First-principles data

Pt6CoNiGe4Si4 (space group Cm, #8) by PBEsol (remark: doubtful: it includes the strain energy of another functional's geometry) → mixing energy relative to Pt3NiGe2Si2 and Pt3CoGe2Si2 in the Pm structure -1.324 meV atom⁻¹